Calculations on an O vacancy with added NH near the interface of nitrided SiO2 on the polar faces of 4H-SiC (Si-face (0001) 4H-SiC/nitrided a-SiO<sub>2</sub> interface 1, 0.9 Å on the SiO<sub>2</sub> side) with HSE06 hybrid DFT (remark: one site in one model; a metastable level; the passivant doesn't stay bonded at the defect; this method missed its lab check) yield a transition level above valence band of 4H-SiC (-1/-2) of 2.55 eV.